crystal	case	functional	remark	result
CH3CH2CH3(ads) → CH3CH2CH2(ads) + H(ads) on RhAl(110) with mixed Al/Rh termination	-	rev-vdW-DF2	not checked against measurements	reaction energy (each species adsorbed separately) 0.28 eV
[Cu(C5H7O2)(OH)(H2O)2] in water	square pyramidal, doublet, ligand bound by 2 carbonyl O; ligand, in any protonation state: acetylacetonate	ωB97M-V/SMD//B3LYP-D4 with no outer waters	-	intrinsic atomic orbital charge on Cu 1.40 e; intrinsic atomic orbital charge on the acetylacetonate ligand -0.71 e; mean intrinsic atomic orbital charge per water ligand 0.05 e; intrinsic atomic orbital charge on the hydroxide ligand -0.80 e; intrinsic atomic orbital charge on the most positive H 0.433 e; spin population on Cu 0.73